Simulation summary

| Crystal | Method | Remark | Result |
|---|---|---|---|
| Fe on free-standing 1L h-BN with an H-passivated single-ring hexavacancy, one H on each of its 6 edge atoms | rev-vdW-DF2 on r2SCAN+rVV10 geometries | not checked against measurements; a lower path may be missing; assumes that the spin changes freely | penetration barrier through the sheet from the landing site 0.42 eV |
| one Li atom on free-standing pristine monolayer h-BN, at 6% biaxial tension | RPBE on r2SCAN+rVV10 geometries | not checked against measurements | penetration barrier through the sheet from the landing site 4.32 eV |
| single In atom on freestanding 1H-MoTe₂ monolayer with one Te vacancy in the top Te layer | rev-vdW-DF2 on r2SCAN+rVV10 geometries | not checked against measurements; assumes that the spin changes freely | through-layer migration barrier for an atom landing on the upper face, relative to its landing site 3.49 eV; crossing barrier from the lower face to the upper face, with the landed adatom as initial state 2.69 eV |
| Ir adatom on freestanding h-BN monolayer with a B vacancy, biaxially stretched by 4% | HSE06+rVV10 on r2SCAN+rVV10 geometries | not checked against measurements; leaving the opening costs more | penetration barrier through the sheet from the landing site 1.17 eV |
| single Ir atom on freestanding 1H-WS₂ monolayer with one S vacancy in the top S layer | r2SCAN+rVV10 | not checked against measurements; from below, a trap on the path costs more to leave | through-layer migration barrier for an atom landing on the upper face, relative to its landing site 4.88 eV; crossing barrier from the lower face to the upper face, with the landed adatom as initial state 2.26 eV |
| single Y atom on freestanding 1H-phase MoSe₂ monolayer with two Se vacancies on opposite faces at nearest sites | RPBE on r2SCAN+rVV10 geometries | not checked against measurements; leaving the opening costs more | penetration barrier through the sheet from the landing site 2.96 eV |
| single Li atom on S-deficient freestanding monolayer GaS, one S atom removed from the top surface | HSE06+rVV10 on r2SCAN+rVV10 geometries | not checked against measurements | through-layer migration barrier for an atom landing on the upper face, relative to its landing site 1.50 eV; crossing barrier from the lower face to the upper face, with the landed adatom as initial state 1.63 eV |
| one Re atom on free-standing monolayer 1T-HfS2 with two S vacancies, one in each face and as close as they can be | HSE06+rVV10 on r2SCAN+rVV10 geometries | not checked against measurements; leaving the opening costs more | penetration barrier through the sheet from the landing site 1.54 eV |
| lone Ti atom on substrate-free pristine single-layer graphene | HSE06+rVV10 on r2SCAN+rVV10 geometries | not checked against measurements; assumes that the spin changes freely | penetration barrier through the sheet from the landing site 7.28 eV |
| lone Bi adatom on a suspended 1H-MoS₂ sheet, one layer thick, with a 21.8° tilt boundary of pentagons and heptagons with Mo-Mo bonds | rev-vdW-DF2 on r2SCAN+rVV10 geometries | not checked against measurements | penetration barrier through the sheet from the landing site 3.73 eV |
| single Ag atom on free-standing graphene with a 3-atom vacancy cluster (trivacancy) | r2SCAN+rVV10 | not checked against measurements; a trap on the path costs more to leave; leaving the opening costs more | penetration barrier through the sheet from the landing site 0.02 eV |
| single Zr adatom on a free-standing pristine 1H-NbS₂ monolayer | rev-vdW-DF2 | not checked against measurements | penetration barrier through the sheet from the landing site 3.34 eV |
| one Cl atom on free-standing pristine hexagonal bilayer SiO2 | HSE06-D3(BJ) on r2SCAN+rVV10 geometries | r2SCAN+rVV10 missed the one such barrier measured; the atom probably desorbs more easily than it passes; partly strain, at r2SCAN+rVV10's lattice constant | penetration barrier through the sheet from the landing site 0.77 eV; barrier to pass through the sheet from its deepest site 0.72 eV |
| one Re atom on a free-standing pristine HfSe₂ monolayer with the octahedral 1T structure | RPBE on r2SCAN+rVV10 geometries | not checked against measurements | penetration barrier through the sheet from the landing site 1.14 eV |
| one C atom on free-standing monolayer h-BN with a divacancy | HSE06-D3(BJ) on r2SCAN+rVV10 geometries | r2SCAN+rVV10 missed the one such barrier measured; only between two bound sites, not for getting free; the top is a crossing of two spin states, not a saddle; partly strain, at r2SCAN+rVV10's lattice constant | penetration barrier through the sheet from the landing site 0.75 eV |
| one Mo adatom on 4% biaxially tensile-strained free-standing monolayer 1H-MoS₂ with two S vacancies, one on each face, as near as they can be | rev-vdW-DF2 on r2SCAN+rVV10 geometries | not checked against measurements; assumes that the spin changes freely; leaving the opening costs more | penetration barrier through the sheet from the landing site 1.08 eV; barrier to cross the sheet from its most stable binding site 1.32 eV |